Simulation summary

According to r2SCAN+rVV10, fcc Ar (No. 225) has an electron effective mass of 0.54 electron masses. Experiment gives it an electron mass of 0.45 m_e (solid, from Wannier series of CH3I impurity, impurity exciton spectra).

According to DFT (r2SCAN), monoclinic Cu₃AgZn₂Si₂Se₈ (No. 5) has an electron effective mass of 0.12 electron masses.

According to vdW-DF2, orthorhombic B₄PAsSb₂ (No. 38) has an electron effective mass of 0.47 electron masses.

According to DFT (PBEsol), tetragonal Rb₃TcO₄ (No. 121) (+2% [100] uniaxial strain) has an electron effective mass of 1.48 electron masses.

According to PBEsol+D3(BJ), tetragonal BeCdSiO₄ (No. 82) (in the unit cell of BeCdGeO₄) has an electron effective mass of 0.42 electron masses.

According to mBJ, rhombohedral C₄Cl₃CoO₄Ge (No. 146) has an electron effective mass of 6.29 electron masses.

According to M06-SX, tetragonal MgAg₂ZrSe₄ (No. 82) (+3.6% biaxial strain parallel to (001)) has an electron effective mass of 0.67 electron masses.

According to PBEsol+D3, BAl3P3As (P3m1) has an electron effective mass of 0.21 electron masses.

According to r2SCAN+D3(BJ), C2H4N2S2 (P21/c) has an electron effective mass of 1.20 electron masses.

According to HISS, monoclinic C₇H₄Cl₂O (No. 4) (+3% biaxial strain parallel to (001)) (remark: doubtful: the result may have an error that comes from the set-up or the analysis) has an electron effective mass of 4.16 electron masses.

At the hybrid DFT (HSE06) level, tetragonal KAu₂P (No. 122) (-0.75% biaxial strain parallel to (001)) (remark: doubtful) shows an electron effective mass of 0.17 electron masses.

According to DFT-LDA, orthorhombic Al₄GaNP₄ (No. 44) has an electron effective mass of 0.20 electron masses.

At the DFT (PBEsol) level, cubic CsAsCl₆ (No. 216) shows an electron effective mass of 0.72 electron masses.

At the DFT (r2SCAN) level, triclinic Li₂Al₂SeS₃ (No. 1) (P1 ordering, 58% unlike pairs) shows an electron effective mass of 0.33 electron masses.

According to r2SCAN+D3(BJ), rhombohedral Sr₂TeBr₂ (No. 166) has an electron effective mass of 0.59 electron masses.

According to rev-vdW-DF2, monoclinic TeO₂ (No. 15) (sheared by +3% between the [100] and [010] axes) has an electron effective mass of 0.45 electron masses.

At the hybrid DFT (HSE06) level, rhombohedral CdHg₂Zn₂S₅ (No. 160) (P = 8 GPa) shows an electron effective mass of 0.16 electron masses.

At the DFT-LDA level, SiC (P3m1) (-2% uniaxial strain along [1-100]) shows an electron effective mass of 0.36 electron masses. Experimentally, unstrained SiC (phase not stated) has an electron mass of 0.6 m_e.

According to hybrid DFT (HSE06), CaZn2S3 (C2/m) (remark: doubtful) has an electron effective mass of 0.47 electron masses.

According to DFT (PBEsol), hexagonal CsCuSe (No. 194) (in the unit cell of TlCuSe) has an electron effective mass of 0.34 electron masses.

At the r2SCAN+rVV10 level, Ge2Bi2S2Te3 (R3m) shows an electron effective mass of 0.24 electron masses.

According to DFT (r2SCAN), rhombohedral RbIBr₂ (No. 166) has an electron effective mass of 0.90 electron masses.

According to TASK, hexagonal BiSF (No. 186) has an electron effective mass of 0.61 electron masses.

At the mTASK level, orthorhombic SiI₃At (No. 31) (P = 2 GPa) (remark: doubtful) shows an electron effective mass of 0.85 electron masses.